1. C16H14CuN8 (P21/c): r2SCAN+rVV10 Js 0.033 T
2. GaAlCr2O6 (R3): r2SCAN+U Js 0.74 T